First-principles data

formula; case; theory; remark; result
InGaZnO4 (amorphous); "Zn atom (neighbours O at 1.86, 1.88 and 1.91 Å; nearest metal Zn at 2.74 Å; 2.52 Å from the defect) at an O vacancy (charge +2; the missing O was bonded to 1 In, 1 Ga and 2 Zn; nearest metals Zn at 1.9 Å, Ga at 2.1 Å, Zn at 2.5 Å, In at 3.0 Å and Ga at 3.1 Å)"; r2SCAN ΔSCF; "not checked against measurements; a learned potential made the glass; without the cell's charged background, about 0.2 eV higher per unit of positive charge"; Zn 2p core-level binding energy shift relative to the Zn average in the defect-free film 1.16 eV
amorphous oxide of In and Zn in the atomic ratio 2:1; "Zn atom (neighbours O at 1.91, 1.94, 1.99 and 2.12 Å; nearest metal Zn at 3.03 Å), quenched sample no. 1, free of defects"; HSE06 ΔSCF on r2SCAN geometries; "not checked against measurements; a learned potential made the glass"; Zn 2p core-level binding energy shift relative to the Zn average in the defect-free film -0.08 eV
amorphous multicomponent oxide with In, Ga and Zn cations in a mole ratio of 1:1:4; "Zn atom (neighbours O at 1.93, 1.95 and 2.00 Å; H at 1.76 Å; nearest metal Zn at 3.08 Å; 1.76 Å from the defect) at an O vacancy holding one H (charge +1; as H on metal; the missing O was bonded to 1 In and 3 Zn; nearest metals Zn at 1.9 Å, Zn at 1.9 Å, Zn at 1.9 Å, In at 2.4 Å and Zn at 3.4 Å)"; r2SCAN ΔSCF; "not checked against measurements; a learned potential made the glass; without the cell's charged background, about 0.2 eV higher per unit of positive charge"; Zn 2p core-level binding energy shift relative to the Zn average in the defect-free film 0.37 eV
amorphous oxide of In and Zn in the atomic ratio 1:2; "Zn atom (neighbours O at 1.91, 1.91 and 1.95 Å; H at 1.83 Å; nearest metal In at 3.00 Å; 1.83 Å from the defect) at an O vacancy holding one H (charge +1; as H on metal; the missing O was bonded to 2 In and 2 Zn; nearest metals Zn at 1.9 Å, In at 2.1 Å, In at 2.3 Å, Zn at 2.9 Å and Zn at 3.5 Å)"; LAK ΔSCF on r2SCAN geometries; "not checked against measurements; a learned potential made the glass; without the cell's charged background, about 0.2 eV higher per unit of positive charge"; Zn 2p core-level binding energy shift relative to the Zn average in the defect-free film 0.33 eV
amorphous multicomponent oxide with In, Ga and Zn cations in a mole ratio of 5:1:3; random atom, no defects; HSE06 ΔSCF on r2SCAN geometries; "not checked against measurements; a learned potential made the glass"; "average Zn 2p binding energy shift of 8 sites with respect to the Zn average in the defect-free film -0.07 eV; lowest of 8 site-resolved zinc 2p binding-energy shifts, with the zinc mean in the defect-free film taken as zero -0.42 eV; highest of 8 site-resolved zinc 2p binding-energy shifts, with the zinc mean in the defect-free film taken as zero 0.58 eV; Zn 2p XPS BE shift variability between sites (1 SD, n = 8) 0.31 eV"
amorphous oxide of Ga and Zn in the atomic ratio 1:5; "Zn atom (neighbours O at 1.86, 1.91 and 1.91 Å; nearest metal Zn at 2.80 Å; 2.41 Å from the defect) at an O vacancy (charge +2; the missing O was bonded to 4 Zn; nearest metals Zn at 1.9 Å, Zn at 2.4 Å, Zn at 2.7 Å, Zn at 2.8 Å and Ga at 3.1 Å)"; LAK ΔSCF on r2SCAN geometries; "not checked against measurements; a learned potential made the glass; includes a lasting rearrangement of the glass; without the cell's charged background, about 0.2 eV higher per unit of positive charge"; Zn 2p core-level binding energy shift relative to the Zn average in the defect-free film 0.92 eV
amorphous oxide of In and Zn in the atomic ratio 1:3; "Zn atom (with a share of the trapped electrons; neighbours O at 2.01, 2.05 and 2.05 Å; nearest metal Zn at 2.45 Å; 4.82 Å from the defect) at interstitial H (charge -1; as a hydroxyl; nearest metals Zn at 2.3 Å, Zn at 2.5 Å, Zn at 2.6 Å, In at 2.7 Å and Zn at 3.0 Å)"; r2SCAN ΔSCF; "not checked against measurements; a learned potential made the glass; it may ionize in a larger cell; metals trap two of the electrons, and in HSE06 such forms are almost never as stable as charge +1; without the cell's charged background, about 0.2 eV higher per unit of positive charge"; Zn 2p core-level binding energy shift relative to the Zn average in the defect-free film -0.48 eV
amorphous SiO2 on amorphous InGaZnO4 (model 2); "Zn atom (bonded to 3 O at 1.86 to 1.91 Å; 0.9 Å into the amorphous InGaZnO4 from the interface) in a stack"; HSE06 ΔSCF; "atoms' shifts narrowly missed their lab check; one small model of the interface"; ΔE_B(Zn 2p) referenced to the average line position inside the a-InGaZnO4 layer 1.33 eV